Simulation summary

Crystal & System & Functional & Remark & Result \\
\hline
non-polar orthorhombic (Pbcn) HfO2 with La on 6.25% of the cation sites, compensating vacancies on 1.56% of the O sites and uncompensated vacancies on 3.12% of the O sites & stress-free, one quasi-random Hf30La2O61 cell & r²SCAN+rVV10 & an electronic state is unsure & CN_eff(La) 5.6; mean bond length around La 2.410 Å; CN_eff(Hf) 5.6; mean bond length around Hf 2.077 Å; CN_eff(O) 2.8; mean bond length around O 2.082 Å \\
tetragonal (P42/nmc) HfO2 with La on 9.38% of the cation sites and V on 9.38% of the cation sites & stress-free, one quasi-random Hf26La3V3O64 cell & r²SCAN+rVV10 & the tetragonal cell is distorted, and is tetragonal only on average & CN_eff(La) 7.7; mean bond length around La 2.426 Å; CN_eff(Hf) 6.4; mean bond length around Hf 2.127 Å; CN_eff(V) 4.0; mean bond length around V 1.751 Å \\